First-principles data

With HSE06, we obtain for V_Ga near the interface of Si₃N₄ on the polar faces of Al₀.₂₅Ga₀.₇₅N (d = 0.7 Å from interface 1 on the Al₀.₂₅Ga₀.₇₅N side, metal-polar Al₀.₂₅Ga₀.₇₅N (0001) contacting Si₃N₄, 4×N coordination) (remark: one site in one model) a net spin moment (charge state +2) of 1 μB, a shortest distance across the vacancy, N-N (charge state +2) of 1.28 Å and a largest Hirshfeld spin of one atom, on N (charge state +2) of 0.74 μB. Calculations on Ta ad-cluster of 5 atoms on Pt(111) (unreacted adsorbed state) with r2SCAN+rVV10 (remark: this method missed its lab check; rests on an intact structure that is metastable against reacting with the surface; the program warned about an electronic state) yield an energy of the heaped or upright form less the flat-lying form of 0.68 eV. Calculations on a surface Zn atom (bonded to O and 2 F, and to 2 F of the adsorbate; 2.7 Å below the adsorbate-free surface's top heavy atom) beside reacted F2 (split into 2 × F (on Zn)) on fluorinated wurtzite ZnO(101̄0) with 11.9 F per nm² (0.75 nm⁻² coverage) with r2SCAN on r2SCAN+rVV10 geometries (remark: the surface is metastable, as it has a lower form; other products may be lower) yield a Bader charge of Zn (ground state) of 1.43 e and a Bader charge of Zn (with the core hole, counting its charge) of 2.05 e. With r2SCAN+rVV10//rev-vdW-DF2, we obtain for NH₂NH(ad) on an Ir(111) slab preloaded with 3.1 acac ligands per nm² (1.61 nm² cell, acac: acetylacetonate) (remark: the same calculation in rev-vdW-DF2 missed its lab check on clean surfaces; the layer rearranges into a higher form than its reference, and a lower one may exist; the layer has a lower arrangement that the search missed; the search may have missed a lower arrangement of the layer) a formation energy (against NH3(g) and H2(g)) of 1.04 eV. With RPBE on rescaled r2SCAN geometries, we obtain for the Cu-H pair (Cu on Ru's site and interstitial H) in Ru (space group P63/mmc) (96-site supercell, 4.27 Å apart, sharing 1 host neighbour, H beside 6 Ru) (remark: not checked against measurements) a binding energy (positive if they attract) of -0.006 eV. Calculations on a Si dangling bond (backed by three N) after H addition, near the Si₃N₄/GaN(11̄00) interface (a-Si₃N₄ side of interface 2, d = 5.0 Å) with HISS (remark: one site in one model; a lower structure may be missing; a form with H as a separate proton is probably lower; not checked against measurements) yield a passivation reaction energy (negative if exothermic) exchanging atoms with H2 molecules (Fermi level at mid-gap of GaN) of 0.23 eV. With DD-PBE0 on HSE06 geometries, we obtain for a substitutional Ag impurity at the Sn site in rutile O₂Sn (charge -1, spin 1, about D2h symmetry, nucleus: O with 3 Sn at 2.04 to 2.08 Å, 4.69 Å from the atom with the most spin, mean of 2 alike) an isotropic ¹⁷O hyperfine coupling a of -5.49 MHz, an axial ¹⁷O hyperfine coupling b (A∥ = a + 2b) of -1.39 MHz, a quadrupole coupling eQVzz/h of ¹⁷O of 6.48 MHz and a net spin on the atom (in its Voronoi cell) of 0.015 electrons. With HSE06 on r2SCAN geometries, we obtain for an O atom (bonded to 1 In and 3 Zn; 2.54 Å from the defect) at an O vacancy holding one H (charge +1; as H on metal; the missing O was bonded to 1 In and 3 Zn; nearest metals Zn at 2.1 Å, Zn at 2.2 Å, Zn at 2.4 Å, In at 2.4 Å and Zn at 3.1 Å) in indium zinc oxide (amorphous, 1 In per 5 Zn) (remark: such values missed their lab check; a learned potential made the glass) a quadrupole coupling C_Q of ¹⁷O of -1.74 MHz.